DFT results

| crystal | symmetry | system | theory | magnetization M [μB/atom] |
|---|---|---|---|---|
| Pt₆Ni₂Al | - | (001)-oriented film, thickness: approx. 8 Å, indexing: ordered cell, substitution: Pd for outermost Pt | rMS-RPBEl | 0.3 |
| MnFe2Co3 | Cmmm | (010) surface, 4.0 Å film | PBEsol+SOC | 2.3 |